| Compound | Space group | System | Theory | Result |
|---|---|---|---|---|
| FeAgO2 | Cmcm, no. 63 | +1% uniaxial strain along [100] | PET-OMat-S (machine-learned potential) | highest Γ-point phonon frequency of the simulation cell 629.2 1/cm; E(ε) − E(0) 0.659 meV per atom; uniaxial stress (+ tensile, − compressive) 1.633 GPa |
| LaBiAl2O6 | P42/mcm | - | MACE-MPA-0 (machine-learned potential) | highest Γ-point phonon frequency of the simulation cell 698.4 1/cm; energy per atom referenced to the I-42m atomic arrangement 1.276 meV per atom |
| AuLiSb | P-43m, no. 215 | - | PET-OMAD-S (machine-learned potential) | highest Γ-point phonon frequency of the simulation cell 305.9 1/cm; energy per atom referenced to the F-43m atomic arrangement 100.6 meV per atom |
| AlIn2ScN4 | C2, no. 5 | - | PBE | highest Γ-point phonon frequency of the simulation cell 631.4 1/cm; energy per atom referenced to the Pmmm atomic arrangement -28.97 meV per atom; m_h* (harmonic average over directions) 0.747 m0 |